Simulation summary

Y2SnTe [P4/mmm] was studied in r²SCAN+rVV10, where its D_calc equals 5.98 g/cm^3, its ΔE vs. competing phases equals 19 meV atom⁻¹, its E_coh per atom equals 4.94 eV/atom and its D(EF) equals 0.24 per eV per atom.

MgAl2S4 [Pnma] was studied in r²SCAN+rVV10, where its D_calc equals 2.57 g/cm^3, its ΔE vs. competing phases equals -28 meV atom⁻¹ and its E_coh per atom equals 4.50 eV/atom.

Cu2GeTeS2 [Cc] was studied in r²SCAN+rVV10, where its D_calc equals 5.26 g/cm^3, its ΔE vs. competing phases equals 63 meV atom⁻¹ and its E_coh per atom equals 3.76 eV/atom.

Within r²SCAN+rVV10, Sr2OI2 [Ibam] is found to have a D_calc of 4.71 g/cm^3, a ΔE vs. competing phases of -10 meV atom⁻¹ and an E_coh per atom of 4.33 eV/atom.